Within PBEsol, intermetallic Sr₄Cu₃AgZn₂ (#8) is found to have a density ρ of 5.358 g/cm^3, a mean nearest-neighbour distance of 2.759 Å, a lattice parameter a of 7.329 Å, a lattice parameter b of 9.455 Å, a lattice parameter c of 7.294 Å and a β (conventional cell) of 107.0 degrees.